A full inhibitor layer of butylamine (bound by BuNH2 + OH* → C4H10N* + H2O) on a-SiO2 slab with 4.1 surface OH per nm² (inhibitor coverage 3.4 nm⁻² (molecules), 1.45 nm² cell) was studied in rev-vdW-DF2//r2SCAN+rVV10 (remark: r2SCAN+rVV10 missed its lab check on layers' densities and losses; one patch of a glass that a learned potential made; the full layer is unfavourable at 200 °C and 100 Pa; the slab has a lower form; this layer may not form), where its average reaction energy per molecule equals 0.16 eV and its re-adsorption reaction energy of the least strongly bound molecule equals 0.31 eV.

O at an interstitial site in amorphous In-Zn oxide (In:Zn = 1:5 at. ratio) (at a site where it rests at charge 0 as a peroxide ion, with O bonded to Zn at 1.96 Å, Zn at 2.01 Å, Zn at 2.17 Å, and O bonded to Zn at 2.05 Å, In at 2.20 Å) was studied in DD-PBE0 (remark: a learned potential made the glass; not checked against measurements, and a related check on crystals missed; one site in one model), where its E_CBM - E(0/2-) equals 0.90 eV and its E(0/2-) - E_VBM equals 1.79 eV.

Tc at the Ga position in ZnGaInO4 in P2/m (cation-ordered structure, total magnetic moment 3 μB for q = +1 and 4 μB for q = 0) was studied in HISS (remark: such barriers missed their lab check, and real ones can be far lower), where its classical electron-capture energy barrier from the crossing of the configuration-coordinate curves, initial charge +1 equals 0.04 eV, its Marcus barrier for electron capture in charge state +1 equals 0.04 eV, its classical hole capture barrier at charge 0 from the configuration coordinate diagram equals 0.50 eV and its Marcus activation energy for hole capture by the defect in charge state 0 equals 0.38 eV.

Within ωB97M-V/SMD//B3LYP-D4, the aqueous cleavage of the Si-O bond of SiF3-OGe(OH)3 (a cluster model of SiGe's oxide) by OH⁻ (3 further explicit waters, etchant at 1 mol/L, associative path) (remark: this method missed its lab check) is found to have an electronic energy of the entrance-channel complex relative to the separated-reactant asymptote of -102.0 kJ mol⁻¹, a relative electronic energy of TS1 (Si–O formation and H transfer, separated reactants set to zero) of -93.6 kJ mol⁻¹, a ΔE_el (separated reactants → INT1 adduct) of -179.2 kJ mol⁻¹, a ΔE_el(TS2, Si–O formation) vs. separated reactants of -139.1 kJ mol⁻¹, an electronic energy ΔE of intermediate 2 (adduct) referenced to the free reactants of -148.7 kJ mol⁻¹ and a TS3 electronic energy relative to the sum of the isolated reactant energies (3-fold H transfer) of -107.9 kJ mol⁻¹.

The reaction [C3H7O]* + Mo(CO)6 → [C3H7O]Mo(CO)5* + CO at a full inhibitor layer of isopropanol (bound by iPrOH → C3H7O* + ½ H2; 4.0 per nm²) on W (110), bare (lateral cell area: 1.48 nm²) was studied in r2SCAN+rVV10 (remark: not checked against measurements), where its ΔE, separated reactants → separated products equals 0.02 eV.

Methoxytrimethylsilane adsorbed on Cu (111), bare (lateral cell area: 0.88 nm²) was studied in r2SCAN+rVV10, where its molecular ΔE_ads (negative for binding) equals -0.69 eV.

Within HSE06, V_O in a-In2O3 (180-atom cell, configuration 2) (remark: a learned potential made the glass; not checked against measurements; corrected for the glass's own relaxation) is found to have a percolation threshold energy for long-range hopping above the most stable site, charge state +2 of 0.99 eV.

Within r2SCAN, an O atom (bonded to 1 In, 2 Ga and 1 Zn; 3.22 Å from the defect) at an O vacancy (charge 0; the missing O was bonded to 1 In, 1 Ga and 2 Zn; nearest metals Zn at 1.5 Å, Ga at 1.7 Å, In at 1.9 Å, Zn at 2.6 Å and Zn at 3.6 Å) in amorphous multicomponent oxide with In, Ga and Zn cations in a mole ratio of 2:1:2 (remark: such values missed their lab check; a learned potential made the glass) is found to have a C_Q(¹⁷O) of -3.12 MHz and an asymmetry parameter of the nuclear quadrupole interaction of 0.49.